Calculated properties

- amorphous indium gallium zinc oxide with an atomic ratio of In:Ga:Zn = 2:3:1, In atom (bonded to 5 O at 2.11 to 2.19 Å), pristine, quenched model 6: LAK on r²SCAN geometries (remark: such values missed their lab check, which had only other elements; a learned potential made the glass) QCC C_Q for In-115 312 MHz
- polar orthorhombic (Pca21) HfO2 with C on 1.56% of the anion sites and compensating vacancies on 1.56% of the O sites, stress-free, Hf32CO62 cell: r²SCAN+rVV10 (remark: not checked against measurements) calculated band gap (counting any defect levels) 3.01 eV
- amorphous In2O3, O atom (bonded to 3 In; 2.85 Å from the defect) at an O vacancy holding one H (charge +1; as H on metal; the missing O was bonded to 4 In; nearest metals In at 1.9 Å, In at 2.2 Å, In at 2.2 Å, In at 2.7 Å and In at 3.4 Å): LAK on r²SCAN geometries (remark: such values missed their lab check; a learned potential made the glass; the sign means little, as η is near 1) C_Q(¹⁷O) 4.12 MHz
- ordered Mg0.5Zn0.5Se [#115], interstitial P (P_i), atomically ordered alloy: HSE dNN(P–Zn) at q = +1 2.27 angstrom, dNN(P–Se) at q = 0 2.22 angstrom, dNN(P–Zn) at q = -1 2.25 angstrom
- gaseous W(CO)5(N2), name: pentacarbonyl(dinitrogen)tungsten: G0W0@ωB97X-D3(BJ)//ωB97X-D3(BJ) (remark: not checked against measurements) ionisation energy of occupied level 1, counted from the highest, degenerate levels grouped 8.0 eV, ionisation energy of occupied level 2, counted from the highest, degenerate levels grouped 8.2 eV, ionisation energy of occupied level 3, counted from the highest, degenerate levels grouped 14.0 eV, ionisation energy of occupied level 4, counted from the highest, degenerate levels grouped 14.5 eV, ionisation energy of occupied level 5, counted from the highest, degenerate levels grouped 15.2 eV, ionisation energy of occupied level 6, counted from the highest, degenerate levels grouped 15.6 eV
- amorphous In-Ga-Zn oxide (In:Ga:Zn = 1:2:1), mean spectrum of 8 random O atoms, defect-free, quenched sample 6, 1 eV broadening, energy scale calibrated to ZnO's measured peak: LAK with a full core hole on r²SCAN geometries (remark: such values missed their lab check; a learned potential made the glass) X-ray absorption onset E_onset at the O K edge (0.25 Mb criterion) 531.89 eV, centre of gravity of the oxygen K-edge X-ray absorption spectrum over 528–548 eV 538.49 eV, O K-edge absorption peak energy (single peak) 534.5 eV
- titanium trialuminide [#139], unsupported nanowire of diameter 0.75 nm with its axis along [001], made, D0₂₂ structure, 24 atoms per repeat, Al18Ti6, 300 K, current along the wire axis: r²SCAN (remark: not checked against measurements; partly reconstructed from the ideal cut; magnetic here, unlike the bulk, perhaps spuriously; gapped, so only thermal carriers conduct and the value is very unsure) ballistic conductance 0.162 G₀, ballistic conductance per unit area 0.0287 ×10¹⁵ S/m², ratio of ballistic conductance per cross-sectional area to that of the bulk 0.0573, conductivity normalised by its bulk value at the same constant τ 0.0140
- SiH2Br2 adsorbed on Sc/Si-terminated ScSi(010) (axes c < a < b): rev-vdW-DF2 (remark: an adsorbate has partly split; some starts fell apart, so it may be short-lived) d_min(Br–Sc), adsorbate Br to surface Sc 2.72 angstrom, d_min(Si–Sc), adsorbate Si to surface Sc 2.80 angstrom, d_min(H–Sc), adsorbate H to surface Sc 2.19 angstrom, intra-adsorbate Br–Si bond length 2.78 angstrom, longest Si–H bond in the adsorbed species 1.58 angstrom
- S at the coincidence interface of Ru(0001) with two sheets of graphene, a single solute atom per 0.82 nm², 13:16 in-plane cell ratio, misoriented by 13.9°, graphene strained -1%/-1%: r²SCAN+rVV10 (remark: the same calculation in r2SCAN missed its lab check; an idealized interface, with no sites tried inside the graphene) ΔW_sep per solute atom (Rice-Wang), solute on the Ru fracture surface, negative for embrittlement -2.17 eV, change in work of separation per unit area (solute on the Ru fracture surface) -0.42 J m-2
- wurtzite gallium nitride, defect pair of a Ga vacancy and substitutional S on the N site (VGa–SN), charge 0, spin 1, about C1 symmetry, nucleus: Ga with 4 N at 1.93 to 1.96 Å, 1.93 Å from the atom with the most spin, the higher in isotropic coupling's size of 2 such: PBEsol on HSE06 geometries ⁶⁹Ga quadrupolar coupling constant CQ 9.30 MHz, atomic spin population (Voronoi partitioning) -0.003 electrons
- hafnium carbide [#225], substitutional Pd on the C site (PdC), element-rich limits at μi = μi(pure element) or where a vacancy formation energy reaches zero, other compounds neglected: RPBE on r²SCAN geometries (remark: not checked against measurements) Pd impurity formation energy in the Hf-rich limit, referenced to bulk Pd 2.76 eV, Pd impurity formation energy in the C-rich limit, referenced to bulk Pd 3.88 eV
- isolated Au adatom at the A step of stepped Zn(0001) (square microfacet): GGA-PBEsol (remark: the same calculation in r2SCAN+rVV10 missed its lab check on barriers) terrace hopping barrier, upper terrace 0.070 eV, migration barrier along the step bottom, by hopping 0.348 eV, barrier for adatom descent by rolling over the step edge, from the upper-edge site 0.052 eV, additional step-edge barrier for hopping down, taken as descent saddle energy minus terrace saddle energy -0.137 eV